A vacancy of O next to interstitial H in alpha-quartz SiO2 [P3221] (charge 0, spin 1/2, about C1 symmetry, nucleus: O with 2 Si at 1.61 to 1.62 Å, 1.62 Å from the atom with the most spin) was studied in DD-PBE0 on HSE06 geometries (remark: this charge is never the stable one), where its isotropic ¹⁷O HFCC equals -66.2 MHz, its ¹⁷O anisotropic HFCC A_aniso (A∥ = A_iso + 2A_aniso) equals -12.9 MHz, its ¹⁷O quadrupole coupling constant equals -5.08 MHz and its local spin population from Voronoi analysis equals 0.079 electrons. Substitutional Cu on the In site (Cu(In)) in bixbyite In₂O₃ (charge 0, spin 1, on the In site with 6 O at a mean 2.18 Å, about S6 symmetry, nucleus: O with 4 In at 2.14 to 2.21 Å, 4.52 Å from the atom with the most spin, mean of 6 alike) was studied in PBEsol on HSE06 geometries, where its isotropic ¹⁷O HFCC equals -0.78 MHz, its ¹⁷O anisotropic HFCC A_aniso (A∥ = A_iso + 2A_aniso) equals -1.13 MHz, its ¹⁷O quadrupole coupling constant equals 1.20 MHz and its local spin population from Voronoi analysis equals 0.013 electrons. Interstitial Hf in monoclinic HfO2 [P21/c] (charge -1, spin 1/2, about C1 symmetry, nucleus: O with 4 Hf at 2.14 to 2.28 Å, 3.55 Å from the atom with the most spin) was studied in HSE06, where its isotropic ¹⁷O HFCC equals -4.93 MHz, its ¹⁷O anisotropic HFCC A_aniso (A∥ = A_iso + 2A_aniso) equals -3.64 MHz, its ¹⁷O quadrupole coupling constant equals 0.43 MHz, its η equals 0.71, its local spin population from Voronoi analysis equals 0.044 electrons and its site-projected net spin of s character (PAW sphere) equals 0.001 electrons. A complex of a vacancy on the Al sublattice and substitutional Mg on the Al site (V(Al)–Mg(Al)) in α-Al₂O₃ (charge -1, spin 1/2, about C1 symmetry, nucleus: O with 3 Al at 1.82 to 1.94 Å and 1 Mg at 1.94 Å, 2.69 Å from the atom with the most spin) was studied in DD-PBE0 on HSE06 geometries (remark: the ground state is unsure), where its isotropic ¹⁷O HFCC equals -3.08 MHz, its ¹⁷O anisotropic HFCC A_aniso (A∥ = A_iso + 2A_aniso) equals -2.78 MHz, its ¹⁷O quadrupole coupling constant equals 2.31 MHz and its local spin population from Voronoi analysis equals 0.013 electrons.